compound  space group  method  remark  result
Rb2PdS2  Immm, #71  r2SCAN+D3(BJ)  doubtful  directionally averaged hole effective mass (harmonic mean) 1.557 mₑ
Ba2TeCl2  P-3m1, #164  GLLB-SC  -  directionally averaged hole effective mass (harmonic mean) 1.938 mₑ
Ag2Bi2O2SSe  P4mm, #99  BEEF-vdW  doubtful  directionally averaged hole effective mass (harmonic mean) 0.534 mₑ
KNaTeCl6  P312, #149  r2SCAN+D3(BJ)-ATM  doubtful  directionally averaged hole effective mass (harmonic mean) 2.740 mₑ
Cd3Al2Te6  R3  DFT-r2SCAN  -  directionally averaged hole effective mass (harmonic mean) 0.543 mₑ
Cs2TeBr4I2  C2/m, #12  optB86b-vdW  -  directionally averaged hole effective mass (harmonic mean) 1.235 mₑ
SnPtSe4  Imma, #74  DFT-r2SCAN  -  directionally averaged hole effective mass (harmonic mean) 0.543 mₑ
KLiCdS2  P3m1  TM  -  directionally averaged hole effective mass (harmonic mean) 0.740 mₑ
Cd2Zn4S2TeSe3  C2, #5  MGGAC  -  directionally averaged hole effective mass (harmonic mean) 0.395 mₑ
Ag2In2Te3Se  C2, #5  HISS+SOC  -  directionally averaged hole effective mass (harmonic mean) 0.197 mₑ; ΔH_mix relative to AgInTe2 (I-42d) and AgInSe2 (I-42d) 7.351 meV atom⁻¹
Cs3RbS2  P-4m2, #115  optPBE-vdW  -  directionally averaged hole effective mass (harmonic mean) 2.221 mₑ; isotropic shear modulus μ (Hill approximation) 5.73 GPa; polycrystalline Young's modulus (Hill) 15.30 GPa; single-crystal elastic constant C11 22.70 GPa; single-crystal elastic constant C12 13.85 GPa
CsRb4I5  Immm, #71  HSE12s  -  directionally averaged hole effective mass (harmonic mean) 1.262 mₑ; isotropic shear modulus μ (Hill approximation) 4.98 GPa; polycrystalline Young's modulus (Hill) 12.78 GPa; Poisson's ratio (Voigt–Reuss–Hill average) 0.283; longitudinal wave velocity of the polycrystalline aggregate 2.174 km s⁻¹; speed of sound (shear waves, polycrystal) 1.196 km s⁻¹
Pb7S2Se2Te3  C2/m, #12  DFT-r2SCAN  -  directionally averaged hole effective mass (harmonic mean) 0.135 mₑ
K3CuO2  Ibam, #72  DFT-r2SCAN  doubtful  directionally averaged hole effective mass (harmonic mean) 7.754 mₑ
CaMgS2  P4/mmm, #123  DFT-r2SCAN  -  directionally averaged hole effective mass (harmonic mean) 0.497 mₑ
RbAsTe2  R3m  LMBJ  doubtful  directionally averaged hole effective mass (harmonic mean) 1.078 mₑ